Q: What does hybrid DFT (HSE06) give for Y2Cu2In (Immm) (on the lattice of Y2Ir2In)?
A: The calculated band-gap energy is 0.00 eV.

Q: What does DFT (r2SCAN) give for LaFe2Si (C2/m)?
A: The calculated band-gap energy is 0.00 eV.

Q: What does DFT (r2SCAN) give for SrYRu2Si2 (P4mm)?
A: The calculated band-gap energy is 0.00 eV.

Task: estimate the hybrid DFT (HSE06) result for Ruddlesden-Popper Ba2ZrO4 (+2% uniaxial strain along [100]).
Answer: calculated band-gap energy 4.50 eV

Q: What does hybrid DFT (HSE06) give for SrCd5O6 (C2/m)?
A: The calculated band-gap energy is 1.62 eV.

Task: estimate the hybrid DFT (HSE06) result for Pb4ZnCuO6 (C2/m) (on the lattice of Ba4ZnCuO6).
Answer: calculated band-gap energy 1.20 eV

Task: estimate the HSE12s result for Li6AsBi (P-6m2).
Answer: calculated band-gap energy 0.65 eV

Q: What does HSE06+D3(BJ) give for Hf2TiS5Se (Cm)?
A: The calculated band-gap energy is 0.96 eV.